Simulation summary

Crystal & Case & Functional & Remark & Energy of the final state relative to the neutral passivated site alone and a hole at the valence edge of Si0.75Ge0.25 [eV] \\
\hline
Si dangling bond with one Ge, one O and one Si neighbour near the interface of HfO₂/SiO₂ on (001)-oriented Si₀.₇₅Ge₀.₂₅ strained to Si & 0.6 Å into the Si0.75Ge0.25 from interface 1, the upper (001) face of Si0.75Ge0.25 against SiO2, total charge +1, reaction: Si-H → H in one of that atom's back bonds & DFT-r2SCAN & one path at one site in one model; the end is hardly a minimum; the same calculation in HSE06 missed its lab check & 2.19 \\